Calculated properties

We ran PET-MAD-S 1.6+D3(BJ) (machine-learned potential) on cubic indium oxide (+3% biaxial strain in (111), no Poisson relaxation) and found that its E(ε) − E(0) is 25.27 meV/atom and its direction-averaged in-plane stress σ_ip (positive for tension) is 9.641 GPa.
We ran GFN1-xTB (tight binding) on zinc-blende beryllium telluride ((110)-plane biaxial strain: -1.2%) and found that its E(ε) − E(0) is 3.866 meV/atom and its direction-averaged in-plane stress σ_ip (positive for tension) is -2.444 GPa.